Computed values

At the r²SCAN+rVV10 level, a gain peak (mostly the bend of OH bonded to Si) in the infrared difference spectrum (after less before, reacting groups only, field normal to the surface, 20 cm-1 line width) of the step O-H* + Hf(OEt)4 → O-Hf(OEt)3* + EtOH on alpha-cristobalite SiO2 (101) surface carrying 4.9 × 10¹⁴ single silanols/cm² (1.6 nm² supercell) (remark: not checked against measurements; the product may have lower forms) shows an IR intensity gain per cell, expressed as a single line of equal peak height of 6.8 km/mol. According to r²SCAN+rVV10, a gain peak (mostly the up-and-down vibration of H bonded to three Ru) in the infrared difference spectrum (after less before, reacting groups only, field normal to the surface, 20 cm-1 line width) of the step MeOH → OMe* + H* (MeOH dissociates at a bond to H) on Ru(0001), with a quarter layer of O in hcp hollows (2×2) (1.0 nm² cell) (remark: not checked against measurements; the product may have lower forms) has an IR intensity gain per cell, expressed as a single line of equal peak height of 1.4 km/mol.